Simulation summary

We ran rev-vdW-DF2//r2SCAN+rVV10 on the reaction HfCl4 → HfCl3* + Cl* on amorphous HfO2 with 6.7 F per nm² (1.19 nm² cell) (remark: r2SCAN+rVV10 missed its lab check on barriers; a lower path may exist; an unconfirmed saddle; includes a rearrangement of the surface; one patch of a glass that a learned potential made; the saddle may be that of another motion; the slab has a lower form) and found that its energy barrier with respect to the adsorbed state is 0.50 eV.